{"compound": "Nb3Te(110)/FePt(100) interface", "method": "r²SCAN+rVV10", "interface separation energy [J/m^2]": 4.79, "shortest nearest-neighbour distance across the interface [angstrom]": 2.54, "contact potential difference Φ(film) − Φ(substrate) [eV]": -1.16}
{"compound": "KTaO3/Ba0.5Ca0.5SnO3 on SrZr0.5Sn0.5O3(001)", "method": "a dielectric-dependent hybrid + SOC", "hole barrier from the first layer into the second layer [eV]": 0.548, "calculated bandgap of the first layer [eV]": 3.592, "calculated bandgap of the second layer [eV]": 3.885}
{"compound": "CuGaTe2(110)/AlSb(110) stack", "method": "r²SCAN+rVV10 with dielectric-dependent hybrid r²SCAN band edges", "hole barrier from the film into the substrate [eV]": 0.19}
{"compound": "Pm-3m TiIr3(100) on Cm InGa3N4(010) [wurtzite (11-20)]", "method": "r²SCAN+rVV10", "remark": "this method failed a lab check: work of separation", "interface separation energy [J/m^2]": 3.68}